CaTiIrGa [F$\bar{4}$3m, #216] by SCAN -> electron effective mass m* 0.96 m_e
Si$_2$H$_2$Cl$_4$ [P2$_1$/c, #14], under 6 GPa by rVV10 -> volume 17.3 A^3/atom